DFT results

crystal; symmetry; case; method; result
lanthanum yttrium nitride (LaY4N5); R-3m, no. 166; under biaxial strain of +2% in the (0001) plane, other dimensions fixed; DFT (PBE); "mean nearest-neighbor separation 2.516 angstrom; smallest first-neighbour distance of lanthanum 2.612 angstrom; longest La bond length in the first coordination shell 2.612 angstrom"
sodium chloride (NaCl); Fm-3m, no. 225; in the NaBr lattice; DFT (PBE); "mean nearest-neighbor separation 3.018 angstrom; mean bond length between the Cl site and its 6 nearest neighbours 3.018 angstrom"
iron nickel boride (Fe3NiB2); Fmm2, no. 42; sheared by +2.25% between the [001] and [100] axes; DFT (PBEsol); "mean nearest-neighbor separation 2.118 angstrom; smallest first-neighbour distance of nickel 2.130 angstrom; longest Ni bond length in the first coordination shell 2.687 angstrom"
Ta2NbPC2; Pm, no. 6; in the Ta2NbPN2 lattice; DFT (PBEsol); "mean nearest-neighbor separation 2.162 angstrom; mean bond length between the C site and its 5 nearest neighbours 2.150 angstrom"
Ta-Co compound TaCo2; Fd-3m, no. 227; in the TaV2 lattice; DFT (PBE); "mean nearest-neighbor separation 2.665 angstrom; mean bond length between the Co site and its 6 nearest neighbours 2.520 angstrom"
orthorhombic dicobalt phosphide; -; under uniaxial strain of -2.25% in the [001] direction, other dimensions fixed; DFT (PBEsol); "mean nearest-neighbor separation 2.131 angstrom; smallest first-neighbour distance of phosphorus 2.095 angstrom; longest P bond length in the first coordination shell 2.481 angstrom"
molybdenum vanadium selenide (Mo3VSe8); Pmm2, no. 25; sheared by +1.5% between the [001] and [010] axes; r2SCAN+D3(BJ); "mean nearest-neighbor separation 2.505 angstrom; smallest first-neighbour distance of selenium 2.470 angstrom; longest Se bond length in the first coordination shell 2.529 angstrom"
GeSnBr2I2; R3m, no. 160; under uniaxial strain of +2.4% in the [1-100] direction, other dimensions fixed; rev-vdW-DF2; "mean nearest-neighbor separation 2.992 angstrom; smallest first-neighbour distance of iodine 3.013 angstrom; longest I bond length in the first coordination shell 3.180 angstrom"
Ni-Ag-Cu compound NiAgCu2; I-4m2, no. 119; under uniaxial strain of +2.4% in the [110] direction, other dimensions fixed; r2SCAN meta-GGA; "mean nearest-neighbor separation 2.623 angstrom; smallest first-neighbour distance of copper 2.623 angstrom; longest Cu bond length in the first coordination shell 2.686 angstrom"
Co2Ni3Si10; Immm; +0.75% shear strain between [100] and [001]; DFT (PBE); "mean nearest-neighbor separation 2.319 angstrom; smallest first-neighbour distance of nickel 2.336 angstrom; longest Ni bond length in the first coordination shell 2.355 angstrom"
SnSi2O6; C2; -1.5% uniaxial strain along [100], other dimensions held; DFT (PBE); "mean nearest-neighbor separation 1.668 angstrom; smallest first-neighbour distance of tin 1.951 angstrom; longest Sn bond length in the first coordination shell 1.952 angstrom"
P2Te3; Pnma, no. 62; under biaxial strain of -3% in the (100) plane, other dimensions fixed; PBE+D3(BJ); "mean nearest-neighbor separation 2.556 angstrom; smallest first-neighbour distance of tellurium 2.533 angstrom; longest Te bond length in the first coordination shell 2.966 angstrom"